Simulation summary

When the (100) surface of Ag2CdSiS4 in I-42m (8.3 Å film) is calculated with HSE12, the electron affinity is 5.2 eV.
We ran GGA-PBEsol on a neutral aluminum monovacancy (next to 6 Al, 2 Cu and 2 Pt) in Pt3Cu2Al10 in #139 (supercell of 30 atoms) and found that its near-Fermi-level density of states (DOS, window half-width ≈ 0.4 eV) is 0.370 states/eV per atom.
We ran HSE on BaRh2GeP (100) in #107 (4.0 Å thick) and found that its calculated Eg is 0.0 eV.
We ran GGA-PBEsol on bromine incorporated on the oxygen sublattice (next to 2 Sc and 1 Ta) in wolframite-type ScTaO4 (sublattice concentration 1/16) (remark: doubtful: differences from other cells or methods may come from unequal k-meshes, smearings or other settings) and found that its largest atomic spin magnetic moment is 0.237 μB.
When gold incorporated on the mercury sublattice in wurtzite-stannite Cu2HgSiS4 (sublattice concentration 1/4) is calculated with PET-OMat-S (machine-learned potential), the energy of substitution is 0.4 eV.
We ran r2SCAN+rVV10 on molybdenum incorporated on the niobium sublattice in FeNbGe2 in #129 (sublattice concentration 1/8) and found that its near-Fermi-level density of states (DOS, window half-width ≈ 0.4 eV) is 0.386 states/eV per atom, its spin polarization around the Fermi energy is -38.56 %, its net magnetic moment of the simulation cell (spin only) is 23.31 μB and its largest atomic spin magnetic moment is 2.865 μB.
When Fr3HBr2 in #164 is calculated with r²SCAN, the electron effective mass is 0.44 m₀.
When strontium incorporated on the barium sublattice in BaZnIn4 in #11 (sublattice concentration 1/4) is calculated with GGA-PBEsol, the near-Fermi-level density of states (DOS, window half-width ≈ 0.4 eV) is 0.397 states/eV per atom.
When a sheet of Ta2Se in P4/nmm (1 layer) is calculated with r2SCAN+D3(BJ)+SOC, the work function is 3.7 eV.
When the (010) surface of Fe2Co2Al7 in C2/m (7.4 Å film) is calculated with HSE (remark: doubtful: the k-mesh, or the interpolation on it, may be too coarse), the work function is 4.0 eV.
When the (11-20) surface of AgAuAl2O4 in P-6m2 (7.2 Å film) is calculated with mBEEF, the electron affinity is 3.8 eV.
We ran HISS on Cs2CaI4 (100) in #139 (6.0 Å thick) and found that its ionization potential is 6.7 eV.
When BaSi4O9 in P-6c2 is calculated with HSE (remark: doubtful: it includes the strain energy of another functional's geometry), the enthalpy of formation is -3.0 eV per atom.
When Sc3PdO in #140 is calculated with r²SCAN, the cell parameter a is 6.090 angstrom, the lattice constant c is 8.829 angstrom, the calculated density is 5.220 g/cm3, the ⟨dNN⟩ is 2.318 angstrom and the shortest interatomic distance is 2.207 angstrom.
We ran PBEsol+DMFT on 1T-VSe2 in #164 and found that its largest persistent d-electron local moment in the paramagnet is 0.688 μB and its instantaneous d-shell moment (maximum over sites) is 1.961 μB.
We ran EAM (force field) on WPd8 (110) in #139 (5.8 Å thick) and found that its specific surface energy is 1.4 J m-2.
We ran AM05 on Mo4GaSe8 in #119 (remark: doubtful: the cell's symmetry or starting geometry may have kept it from a lower structure) and found that its near-Fermi-level density of states (DOS, window half-width ≈ 0.4 eV) is 0.558 states/eV per atom and its spin polarization around the Fermi energy is -8.04 %.
We ran r²SCAN on MgV4GaC2 in P-6m2 and found that its calculated Eg is 0.0 eV.
We ran r²SCAN on SrMg2SbBi in #8 and found that its cell parameter a is 8.257 angstrom, its unit-cell edge length b is 4.768 angstrom, its lattice constant c is 7.929 angstrom, its calculated density is 4.968 g/cm3, its ⟨dNN⟩ is 3.003 angstrom and its average distance from Mg to its 4 nearest neighbors is 2.913 angstrom.
We ran GGA-PBEsol on Fe4Pt3Pd2 in C2/m and found that its magnetic moment per atom is 1.5 μ_B/atom.
When a neutral sulfur monovacancy (site 1 of 8) in TiSn3S8 in #156 (48-atom cell, chemical potentials of the pure elements) is calculated with r2SCAN+rVV10, the ΔEf is 2.3 eV.
When an ultrathin sheet of ordered MoS1.4Se0.2Te0.4 in #8 (1-layer-thick film) is calculated with r2SCAN+D3(BJ) (remark: doubtful), the electron affinity is 4.1 eV.
We ran TM on Pb3SnSe2Te2 (010) in #8 (11.0 Å thick) and found that its ionization potential is 4.5 eV.
We ran r2SCAN+D3(BJ) on TiSn3S2Se6 in #156 and found that its calculated widest band gap in the vicinity of the Fermi level is 0.286 eV and its calculated HOMO-LUMO gap is 0.286 eV.